First-principles data

Cs11Sb3O13 (Pm) was studied in r²SCAN, where its bulk modulus B_0 equals 16 GPa.

Within r²SCAN, IrCuB (Fdd2, #43) is found to have a bulk modulus B_0 of 202 GPa.